* bare monoclinic HfO2(-111), C atom (bonded to 3 H and Al; C-Al 1.96 Å) of intact adsorbed AlMe3, coverage 0.76 per nm²: r²SCAN on r²SCAN+rVV10 geometries Bader effective charge of carbon in the ground state -0.67 e, Q_Bader of C (final state, incl. core-hole charge) -1.34 e, extra electrons in the adsorbate's Bader volumes with the core hole relative to the ground state (overestimate of charge transfer) 0.10
* (101) facet of SiO2 in the α-cristobalite phase capped with 4.9 Cl per nm², C atom (in C2H6Al; bonded to 3 H and Al; one of 2 alike) of reacted AlMe3 (split into C2H6AlCl (with Cl from the slab, with no bond to the surface) and CH3 (on Si)), surface coverage 0.61 nm⁻²: r²SCAN on r²SCAN+rVV10 geometries (remark: other products may be lower) Bader effective charge of carbon in the ground state -0.75 e, Q_Bader of C (final state, incl. core-hole charge) -1.38 e, extra electrons in the adsorbate's Bader volumes with the core hole relative to the ground state (overestimate of charge transfer) 0.11
* (0001) surface of AlN with three fluorine atoms for every four outermost aluminum atoms, C atom (bonded to 2 H, O and C) of intact adsorbed EtOH, surface coverage 1.00 nm⁻²: r²SCAN on r²SCAN+rVV10 geometries (remark: the slab has an unscreened polarization field; a bond of the surface opens) Bader effective charge of carbon in the ground state 0.36 e, Q_Bader of C (final state, incl. core-hole charge) -0.62 e, extra electrons in the adsorbate's Bader volumes with the core hole relative to the ground state (overestimate of charge transfer) 0.11
* bare (111)-oriented copper surface, C atom (bonded to 3 H and C; one of 2 alike) of intact adsorbed HNEt2, surface coverage 1.14 nm⁻²: r²SCAN on r²SCAN+rVV10 geometries Bader effective charge of carbon in the ground state 0.01 e, initial-state ΔBE(C 1s) range across like atoms (max − min) 0.14 eV
* bare monoclinic ZrO2(-111), C atom (bonded to 4 F) of intact adsorbed CF4, coverage 0.75 per nm²: r²SCAN on r²SCAN+rVV10 geometries Bader effective charge of carbon in the ground state 2.62 e
* 4H-SiC (P6_3mc), P substituting for C next to Be substituting for Si, 4H, Q = -1, Si–C bonds of 1.89–1.90 Å (4 bonds) at the Si site and 1.89 Å (4 bonds) at the C site: r2SCAN mean Bader charge per atom for 3 C atoms lying 2.3 Å from the defect center -2.75 e, mean Bader charge per atom for 3 Si atoms lying 2.7 Å from the defect center 2.66 e, mean Bader charge per atom for 4 Si atoms lying 3.1 Å from the defect center 2.74 e, mean Bader charge per atom for 2 Si atoms lying 3.5 Å from the defect center 2.74 e, mean Bader charge per atom for 2 Si atoms lying 3.7 Å from the defect center 2.73 e
* ruthenium (0001) bearing a complete H adlayer in the fcc positions, C atom (in C12H31MoN4, which has no bond to the surface; bonded to 3 H and N; C-N 1.48 Å; one of 3 alike) of reacted Mo(NtBu)2(NMe2)2 (turned into C12H31MoN4 (with H from the slab, with no bond to the surface)), surface coverage 0.63 nm⁻²: r²SCAN on r²SCAN+rVV10 geometries (remark: other products may be lower; a charge-transfer final state, so the main line may lie higher) Q_Bader of C (final state, incl. core-hole charge) -0.82 e, extra electrons in the adsorbate's Bader volumes with the core hole relative to the ground state (overestimate of charge transfer) 0.45
* Mo(110), with half a layer of O in threefold hollows (2×1), C atom (in C4H10O3P; bonded to 2 H and 2 C; one of 2 alike) of reacted BuPO3H2 (split into C4H10O3P (on Mo) and H (on O)), coverage 0.55 per nm²: r²SCAN on r²SCAN+rVV10 geometries (remark: other products may be lower) Bader effective charge of carbon in the ground state 0.05 e, Q_Bader of C (final state, incl. core-hole charge) -1.06 e, extra electrons in the adsorbate's Bader volumes with the core hole relative to the ground state (overestimate of charge transfer) 0.17, initial-state ΔBE(C 1s) range across like atoms (max − min) 0.26 eV
* Si(100)-(2×1), with one OH and one H on each dimer, and every OH on the same side of the row, C atom (in a molecule with no bond to the surface; bonded to 3 H and S) of intact adsorbed MeSO3H, coverage 0.85 per nm²: r²SCAN on r²SCAN+rVV10 geometries (remark: the surface is metastable, as it has a lower form; at best metastable, as a reacted form is lower) Bader effective charge of carbon in the ground state -0.19 e, Q_Bader of C (final state, incl. core-hole charge) -1.21 e, extra electrons in the adsorbate's Bader volumes with the core hole relative to the ground state (overestimate of charge transfer) 0.08
* pristine (110) facet of rutile-type TiO2, C atom (in CH3; bonded to 3 H, and to Ti of the surface) of the adsorbed product of the step InMe3 → InMe2* + Me*, surface coverage 0.87 nm⁻²: r²SCAN on r²SCAN+rVV10 geometries (remark: the product may have lower forms) Bader effective charge of carbon in the ground state -0.45 e, Q_Bader of C (final state, incl. core-hole charge) -1.24 e, extra electrons in the adsorbate's Bader volumes with the core hole relative to the ground state (overestimate of charge transfer) 0.41